With transition-state theory on ωB97M-V//r2SCAN+rVV10, we obtain for tetrakis(dimethylamido)hafnium adsorbed on a full inhibitor layer of acetylacetone (enol) (bound by Hacac + NH2* → C5H7O2* + NH3; 3.4 per nm²), less one molecule per cell, on amorphous Si3N4 with surface densities of 4.3 NH2 and 4.3 NH per nm² (1.16 nm² supercell, gas pressure 10 Pa) (remark: not checked against measurements; one patch of a glass that a learned potential made; the slab has a lower form; with estimated vibrations) a log10 of the equilibrium fractional coverage by the intact molecule, ignoring reactions (250 °C) of -9.4.